t-ZrO₂:Ba (P42/nmc) with 6.25% Ba on the cation sublattice and 3.12% charge-compensating V_O on the O sublattice, εxx = εyy = 0% referred to the polar phase's (111) plane, this phase's own lowest-energy orientation, one SQS realization, Zr₃₀Ba₂O₆₂ by DFT (PBEsol) (remark: not checked against measurements; the tetragonal cell is distorted, and is tetragonal only on average) => shortest edge length of the pseudo-cubic unit cell 5.108 Å, intermediate pseudocubic lattice constant 5.137 Å, longest pseudocubic lattice parameter 5.184 Å
Ce-doped monoclinic ZrO₂ (P21/c) with 12.5% of cation sites substituted, εxx = εyy = 0% referred to the polar phase's (001) plane, this phase's own lowest-energy orientation, one SQS realization, Zr₂₈Ce₄O₆₄ by r2SCAN+rVV10 (remark: not checked against measurements) => shortest edge length of the pseudo-cubic unit cell 5.112 Å, intermediate pseudocubic lattice constant 5.307 Å, longest pseudocubic lattice parameter 5.318 Å
gallium-doped ZrO₂, monoclinic P21/c polymorph, 12.5% cation-site substitution, 3.12% of O sites vacant as compensation, εxx = εyy = -2% referred to the polar phase's (111) plane, this phase's own lowest-energy orientation, one SQS realization, Zr₂₈Ga₄O₆₂ by r2SCAN+rVV10 (remark: not checked against measurements; the monoclinic phase is strongly distorted) => shortest edge length of the pseudo-cubic unit cell 5.057 Å, intermediate pseudocubic lattice constant 5.140 Å, longest pseudocubic lattice parameter 5.354 Å
antipolar orthorhombic (Pbca) HfO2 with Lu on 6.25% of the cation sites and compensating vacancies on 1.56% of the O sites, stress-free, one quasi-random Hf30Lu2O63 cell by DFT-LDA (remark: not checked against measurements) => shortest edge length of the pseudo-cubic unit cell 4.960 Å, intermediate pseudocubic lattice constant 5.025 Å, longest pseudocubic lattice parameter 5.184 Å